Simulation summary

[r2SCAN] Ta2Ni3Pd3 (P4mm): crystallographic density Dx = 13.03 g/cm3, E_compound − E_competing phases = 44 meV/atom, cohesive energy (E_coh) = 5.64 eV per atom, density of states at the Fermi energy = 0.37 per eV per atom
[r2SCAN] LiSi2P3 (Cmc2_1): crystallographic density Dx = 2.26 g/cm3, E_compound − E_competing phases = -5 meV/atom, cohesive energy (E_coh) = 3.89 eV per atom
[r2SCAN] Sr10O(AsO4)6 (P-6): crystallographic density Dx = 4.40 g/cm3, E_compound − E_competing phases = 15 meV/atom, cohesive energy (E_coh) = 5.12 eV per atom
[r²SCAN+rVV10] CsAuUSe3 (Cmcm): crystallographic density Dx = 7.52 g/cm3, E_compound − E_competing phases = -31 meV/atom, cohesive energy (E_coh) = 4.38 eV per atom
[r2SCAN] ZrReN3 (Cmcm): crystallographic density Dx = 10.11 g/cm3, E_compound − E_competing phases = 70 meV/atom, cohesive energy (E_coh) = 6.32 eV per atom, density of states at the Fermi energy = 0.44 per eV per atom
[r2SCAN] La4Ga3IrO12 (P2_1/c): crystallographic density Dx = 7.88 g/cm3, E_compound − E_competing phases = 25 meV/atom, cohesive energy (E_coh) = 6.03 eV per atom
[r2SCAN] MoSb2O8 (P-1): crystallographic density Dx = 5.98 g/cm3, E_compound − E_competing phases = 53 meV/atom, cohesive energy (E_coh) = 4.64 eV per atom
[r²SCAN+rVV10] gadolinium monoxide (P3m1): crystallographic density Dx = 8.29 g/cm3, E_compound − E_competing phases = 91 meV/atom, cohesive energy (E_coh) = 6.62 eV per atom, density of states at the Fermi energy = 0.14 per eV per atom
[r2SCAN] TaWB2 (Amm2): crystallographic density Dx = 14.91 g/cm3, E_compound − E_competing phases = -7 meV/atom, cohesive energy (E_coh) = 7.72 eV per atom, density of states at the Fermi energy = 0.33 per eV per atom
[r2SCAN] AlSi12C12NH (P-3m1): crystallographic density Dx = 3.10 g/cm3, E_compound − E_competing phases = 26 meV/atom, cohesive energy (E_coh) = 6.22 eV per atom
[r²SCAN+rVV10] BaY2F8 (C2/m): crystallographic density Dx = 5.11 g/cm3, E_compound − E_competing phases = -2 meV/atom, cohesive energy (E_coh) = 6.12 eV per atom; vs experiment: density = 5.08 g/cm³
[r²SCAN+rVV10] MoTe5O18 (P2_1): crystallographic density Dx = 5.92 g/cm3, E_compound − E_competing phases = 20 meV/atom, cohesive energy (E_coh) = 4.07 eV per atom
[r2SCAN] LuBiO4 (P2/c): crystallographic density Dx = 9.82 g/cm3, E_compound − E_competing phases = -19 meV/atom, cohesive energy (E_coh) = 5.18 eV per atom
[r²SCAN+rVV10] Zn2Be8PoTe9 (Pm): crystallographic density Dx = 5.44 g/cm3, E_compound − E_competing phases = 30 meV/atom, cohesive energy (E_coh) = 3.39 eV per atom
[r²SCAN+rVV10] TlNd4Te3 (I4/mmm): crystallographic density Dx = 7.58 g/cm3, E_compound − E_competing phases = -11 meV/atom, density of states at the Fermi energy = 0.31 per eV per atom
[r2SCAN] La2Ti2Si2O11 (P2_1/c): crystallographic density Dx = 4.69 g/cm3, E_compound − E_competing phases = 53 meV/atom, cohesive energy (E_coh) = 6.78 eV per atom
[r2SCAN] rhombohedral perovskite LaCuO3: crystallographic density Dx = 7.24 g/cm3, cohesive energy (E_coh) = 5.54 eV per atom
[r2SCAN] Ti13Rh4Pt15N6 (Pm-3m): crystallographic density Dx = 13.24 g/cm3, E_compound − E_competing phases = 122 meV/atom, cohesive energy (E_coh) = 6.30 eV per atom, density of states at the Fermi energy = 0.64 per eV per atom
[r²SCAN+rVV10] TiSn2 (Fddd): crystallographic density Dx = 7.65 g/cm3, cohesive energy (E_coh) = 4.19 eV per atom, density of states at the Fermi energy = 0.394 per eV per atom
[r2SCAN] Mg6B14O25(PO4)Cl (F23): crystallographic density Dx = 2.99 g/cm3, cohesive energy (E_coh) = 6.30 eV per atom
[r2SCAN] Co3RuPd2 (P-3m1): crystallographic density Dx = 10.59 g/cm3, E_compound − E_competing phases = 99 meV/atom, cohesive energy (E_coh) = 4.69 eV per atom, density of states at the Fermi energy = 0.85 per eV per atom
[r2SCAN] InPaO4 (I41/a): crystallographic density Dx = 8.84 g/cm3, E_compound − E_competing phases = 12 meV/atom, cohesive energy (E_coh) = 6.36 eV per atom
[r2SCAN] Ti5Nb4Pt6B18 (R-3m): crystallographic density Dx = 9.70 g/cm3, E_compound − E_competing phases = 62 meV/atom, cohesive energy (E_coh) = 6.69 eV per atom
[r2SCAN] ScCrO4Cl (C2/m): crystallographic density Dx = 3.28 g/cm3, E_compound − E_competing phases = -21 meV/atom, cohesive energy (E_coh) = 5.27 eV per atom
[r2SCAN] GdAg8Ga7O8S8 (P1): crystallographic density Dx = 5.33 g/cm3, E_compound − E_competing phases = 92 meV/atom, cohesive energy (E_coh) = 4.08 eV per atom
[r²SCAN+rVV10] AgHgCdInSe4 (I-4): crystallographic density Dx = 6.28 g/cm3, E_compound − E_competing phases = 8 meV/atom, cohesive energy (E_coh) = 2.82 eV per atom
[r2SCAN] PaPdGa4Sn (I4/mmm): crystallographic density Dx = 8.92 g/cm3, E_compound − E_competing phases = 34 meV/atom, cohesive energy (E_coh) = 4.00 eV per atom, density of states at the Fermi energy = 0.70 per eV per atom
[r2SCAN] Na3CuTa3NbO12 (R3): crystallographic density Dx = 6.88 g/cm3, E_compound − E_competing phases = 45 meV/atom, cohesive energy (E_coh) = 6.25 eV per atom
[r2SCAN] NaCa3Si8 (R-3m): crystallographic density Dx = 2.27 g/cm3, E_compound − E_competing phases = 11 meV/atom, cohesive energy (E_coh) = 4.05 eV per atom, density of states at the Fermi energy = 0.10 per eV per atom
[r2SCAN] LiGeNbO5 (Pnma): crystallographic density Dx = 4.28 g/cm3, E_compound − E_competing phases = 5 meV/atom, cohesive energy (E_coh) = 5.69 eV per atom
[r2SCAN] LuNi3B2 (Cmmm): crystallographic density Dx = 9.73 g/cm3, E_compound − E_competing phases = 15 meV/atom, cohesive energy (E_coh) = 5.64 eV per atom, density of states at the Fermi energy = 0.51 per eV per atom
[r²SCAN+rVV10] Cu19Sn20I (P-3m1): crystallographic density Dx = 8.03 g/cm3, E_compound − E_competing phases = 25 meV/atom, cohesive energy (E_coh) = 3.74 eV per atom, density of states at the Fermi energy = 0.31 per eV per atom